Simulation summary

- OH-terminated anatase TiO2(001) (4.7 terminal OH nm⁻²), surface Ti atom (bonded to 4 O, and to 2 O of the adsorbate; 1.4 Å below the adsorbate-free surface's top heavy atom) beside the adsorbed product of the step OH* + H2O2 → OOH* + H2O, coverage 0.78 per nm²: PBEsol ΔSCF on r2SCAN+rVV10 geometries (remark: the real surface's full reconstruction is left out; the product may have lower forms; less sure for a transition metal in a compound) Ti 2p3/2 BE shift from the substrate signal -0.30 eV
- bare (100) face of TiN, surface Ti atom (bonded to H and 5 N; 0.1 Å above the adsorbate-free surface's top heavy atom) beside the adsorbed product of the step BH3 → BH2* + H*, coverage 0.86 per nm²: PBEsol ΔSCF on r2SCAN+rVV10 geometries (remark: its lab check passed, but had no case like this; the product may have lower forms) Ti 2p3/2 BE shift from the substrate signal 0.08 eV
- bare C54-TiSi2(001), surface Ti atom (bonded to 8 Si, and to Cl of the adsorbate; 0.1 Å above the adsorbate-free surface's top heavy atom; one of 2 alike) beside reacted SOCl2 (split into S (on Si and Ti), O (on Si and Ti) and 2 × Cl (on Ti)), coverage 0.64 per nm²: RPBE ΔSCF on r2SCAN+rVV10 geometries (remark: its lab check passed, but had no case like this; the thin slab distorts; the surface is metastable, as it has a lower form; other products may be lower) Ti 2p3/2 BE shift from the substrate signal 0.80 eV